Calculated properties

monoclinic LuScSi2O7 (C2, #5), Ga dopant on a Si site, 1 out of 8 / HSEsol / calculated widest band gap in the vicinity of the Fermi level 5.692 eV / calculated HOMO-LUMO gap 0.437 eV / net spin magnetisation per cell 1 μB / maximum site-projected spin moment 0.539 μB
Zn2TiO4 (P4122), Cu substituting for Zn (4-fold site), 1 in 8 / MACE-MPA-0 (machine-learned potential) / substitutional energy 2.27 eV
HfZrO2STe (P21) / B3LYP / calculated electronic band gap 3.04 eV
Mo2S3Se (Cm), sheet, 1 layer / PBE+D3(BJ) / formation energy per atom -0.84 eV/atom
monoclinic Pb3Se2Te (C2/m, #12), Ga dopant on a Pb site (site 2 of 2), 1 out of 15 / PET-OMat-S (machine-learned potential) / substitutional energy 0.56 eV
monoclinic GeSiP2 (Cm, #8), two-dimensional crystal, 1 monolayer / PET-OMat-S+D3(BJ) (machine-learned potential) / cleaving energy 0.33 J/m2
tetragonal indium aluminum phosphide In2AlP3 (I-4m2, #119) / HSE06@PBE / calculated widest band gap in the vicinity of the Fermi level 2.076 eV / calculated HOMO-LUMO gap 2.076 eV
trigonal niobium carbide Nb2C (P-3m1, #164), B dopant on a C site, 1 out of 9 / GGA-PBEsol (remark: doubtful: it includes the strain energy of another functional's geometry) / substitutional energy 0.67 eV
orthorhombic In3AlP2As2 (Pmm2, #25), Hg dopant on an In site (site 1 of 2), 16.7% Hg doping / r²SCAN+D3(BJ) / calculated widest band gap in the vicinity of the Fermi level 0.773 eV / calculated HOMO-LUMO gap 0.000 eV
trigonal TaNbCN (P3m1, #156) / PW91 (remark: doubtful: it includes the strain energy of another functional's geometry) / alloy formation enthalpy from the P-6m2 parent compounds TaNbN2 and TaNbC2 -33.51 meV atom⁻¹
tetragonal Zn5S4Te (I-4m2, #119), (100)-oriented surface, 7.8-Å-thick slab / LDA / VBM depth below vacuum 5.18 eV
monoclinic Au-Cd compound Au3Cd2 (C2/m, #12), (001)-oriented surface, 9.5-Å-thick slab / GGA-PBEsol / surface energy 0.97 J/m2
cubic Ti4CN3 (Pm-3m, #221), Nb dopant on a Ti site (next to 6 N), 12.5% Nb doping / GGA-PBEsol / density of electronic states g(E) within roughly 0.4 eV on either side of the Fermi level 0.367 states/eV per atom
ZrGeO4, slab model of the (001) surface, thickness ~10 Å, S replacing the outermost O atoms / PBE0@PBE / electron affinity (EA) 3.91 eV
hexagonal MoSSe (P-6m2, #187), Nb dopant on a Mo site (next to 6 S), 1 out of 8 / r²SCAN+D3(BJ) / substitutional energy -0.96 eV
YP (Fm-3m), (001) surface, 16.8 Å film / r²SCAN / work function 4.04 eV